DFT results

According to r2SCAN+SOC, a (100)-oriented tetragonal GaIr2Ti surface in #139 (6.1 Å thick film) has a work function of 4.56 eV. According to rVV10, a 2D form of monoclinic Bi2Sb2Ga2Te9 in #12 (thickness of 2 layers) has a density of states within about 0.2 eV of the Fermi level of 0.157 states/eV per atom. According to DFT-r2SCAN, the neutral V_O defect (3-fold site) in monoclinic FeB2O4 in #15 (supercell of 28 atoms) (remark: not the ground state) has a net spin moment of the cell of 16 μB and a largest spin moment on one atom of 3.643 μB. At the DFT-PBEsol level, the neutral V_Ta defect (next to 7 Pt, 1 Rh and 4 Ta) in orthorhombic Pt5RhTa6 in #71 (36-atom host supercell, chemical potentials taken from the elemental phases) shows a defect formation energy of 2.52 eV.